DFT results

formula; symmetry; case; functional; remark; Néel temperature TN from a fit to HSE06 energies of magnetic orderings [K]; observed
K2Fe2TiO6; C2221; couplings: orders-hse06, transition: Néel, kelvin: 300; HSE06 fit to orders, Monte Carlo; classical, and 590 K with the quantum factor; 422; -
Rb2AgFeCl6; I4/m; transition: Néel; HSE06 fit to orders, Monte Carlo; -; 22; -
MnSe; P4/nmm; transition: Néel; HSE06 fit to orders, Monte Carlo; -; 351; MnSe (fcc Mn sublattice): Néel temperature = 150 K (approximate)
Sr3Cu2Tc3O10; P1; transition: Néel; HSE06 fit to orders, Monte Carlo; -; 798; -